[an estimate of Ce³⁺'s light (r2SCAN+U ΔSCF and a learned potential's force constants)] GdCl3 [Cmcm]: estimated Stokes shift of Ce³⁺ = 0.27 eV, estimated width of each of Ce³⁺'s two emission bands at 300 K = 201 meV